tetragonal SrSc2Pd3 (P4/mmm, #123) by DFT (r2SCAN) → mean Bader basin volume (Sr) 19.1 Å³, mean Bader basin volume (Sc) 10.9 Å³, mean Bader basin volume (Pd) 26.7 Å³
Hf4IrPt3 (Pmm2) by DFT (r2SCAN) → mean Bader basin volume (Hf) 13.0 Å³, mean Bader basin volume (Ir) 24.0 Å³, mean Bader basin volume (Pt) 23.9 Å³
orthorhombic Cu2GaF6 (Pnnm, #58) by r2SCAN+U → mean Bader basin volume (Cu) 10.9 Å³, mean Bader basin volume (Ga) 6.5 Å³, mean Bader basin volume (F) 13.9 Å³
monoclinic C10H10F4N3NbO (Cc, #9) by r2SCAN+rVV10 → mean Bader basin volume (Nb) 8.9 Å³, mean Bader basin volume (C) 9.9 Å³, mean Bader basin volume (O) 16.2 Å³, mean Bader basin volume (N) 13.9 Å³, mean Bader basin volume (H) 5.1 Å³, mean Bader basin volume (F) 16.1 Å³
tetragonal ScPdSn4 (I4/mcm, #140) by DFT (r2SCAN) → mean Bader basin volume (Sc) 12.9 Å³, mean Bader basin volume (Pd) 20.2 Å³, mean Bader basin volume (Sn) 26.7 Å³
trigonal Cu2Nb3S6 (P3m1, #156) by r2SCAN+rVV10 → mean Bader basin volume (Cu) 12.5 Å³, mean Bader basin volume (Nb) 13.1 Å³, mean Bader basin volume (S) 21.0 Å³
K3CaCe2O6 (C2/m) by r2SCAN+U → mean Bader basin volume (K) 19.2 Å³, mean Bader basin volume (Ca) 12.3 Å³, mean Bader basin volume (Ce) 17.1 Å³, mean Bader basin volume (O) 16.6 Å³
orthorhombic Gd3MgPdCd2Ga2 (Amm2, #38) by DFT (r2SCAN) → mean Bader basin volume (Gd) 19.9 Å³, mean Bader basin volume (Mg) 7.5 Å³, mean Bader basin volume (Pd) 28.2 Å³, mean Bader basin volume (Cd) 23.9 Å³, mean Bader basin volume (Ga) 29.4 Å³
rhombohedral Ba6Lu2W3O18 (R-3m, #166) by DFT (r2SCAN) → mean Bader basin volume (Ba) 22.2 Å³, mean Bader basin volume (Lu) 11.4 Å³, mean Bader basin volume (W) 8.6 Å³, mean Bader basin volume (O) 13.4 Å³
orthorhombic BaAu10Sb (Pmmm, #47) by DFT (r2SCAN) → mean Bader basin volume (Ba) 24.6 Å³, mean Bader basin volume (Au) 20.4 Å³, mean Bader basin volume (Sb) 27.3 Å³
cubic GaSb by r2SCAN+rVV10 → mean Bader basin volume (Ga) 20.6 Å³, mean Bader basin volume (Sb) 36.2 Å³
orthorhombic Y4InTe3 (Cmmm, #65) by r2SCAN+rVV10 → mean Bader basin volume (Y) 17.5 Å³, mean Bader basin volume (In) 41.1 Å³, mean Bader basin volume (Te) 41.3 Å³
orthorhombic La2Ni4In3 (Cmce, #64) by DFT (r2SCAN) → mean Bader basin volume (La) 22.0 Å³, mean Bader basin volume (Ni) 16.3 Å³, mean Bader basin volume (In) 21.4 Å³
α-HfF4 by DFT (r2SCAN) → mean Bader basin volume (Hf) 9.1 Å³, mean Bader basin volume (F) 12.4 Å³
hexagonal Ta7Fe3B8 (P6/mmm, #191) by DFT (r2SCAN) → mean Bader basin volume (Ta) 12.1 Å³, mean Bader basin volume (Fe) 11.4 Å³, mean Bader basin volume (B) 9.6 Å³
orthorhombic Y2ScAl2 (Immm, #71) by DFT (r2SCAN) → mean Bader basin volume (Y) 19.3 Å³, mean Bader basin volume (Sc) 17.1 Å³, mean Bader basin volume (Al) 35.5 Å³
monoclinic Al2(HPO3)3·4H2O (P21, #4) by DFT (r2SCAN) → mean Bader basin volume (Al) 3.2 Å³, mean Bader basin volume (H) 4.1 Å³, mean Bader basin volume (P) 3.6 Å³, mean Bader basin volume (O) 16.1 Å³
orthorhombic YNiSn2 (Immm, #71) by DFT (r2SCAN) → mean Bader basin volume (Y) 17.0 Å³, mean Bader basin volume (Ni) 17.1 Å³, mean Bader basin volume (Sn) 26.2 Å³
triclinic C6H9BrN4O (P-1, #2) by r2SCAN+rVV10 → mean Bader basin volume (C) 9.9 Å³, mean Bader basin volume (H) 4.0 Å³, mean Bader basin volume (O) 20.9 Å³, mean Bader basin volume (N) 13.4 Å³, mean Bader basin volume (Br) 41.7 Å³
monoclinic C4H7N9 (P21/c, #14) by r2SCAN+rVV10 → mean Bader basin volume (C) 7.3 Å³, mean Bader basin volume (H) 5.7 Å³, mean Bader basin volume (N) 12.7 Å³
rhombohedral Li2HfI6 (R-3, #148) by r2SCAN+rVV10 → mean Bader basin volume (Li) 4.1 Å³, mean Bader basin volume (Hf) 14.0 Å³, mean Bader basin volume (I) 47.0 Å³
orthorhombic LaMgIrIn3 (Pmma, #51) by DFT (r2SCAN) → mean Bader basin volume (La) 24.4 Å³, mean Bader basin volume (Mg) 6.5 Å³, mean Bader basin volume (Ir) 28.9 Å³, mean Bader basin volume (In) 26.0 Å³
CaCu5-type GdCu5 by DFT (r2SCAN) → mean Bader basin volume (Gd) 17.3 Å³, mean Bader basin volume (Cu) 14.2 Å³
rhombohedral PtGaO2 (R-3m, #166) by DFT (r2SCAN) → mean Bader basin volume (Pt) 17.6 Å³, mean Bader basin volume (Ga) 6.7 Å³, mean Bader basin volume (O) 10.2 Å³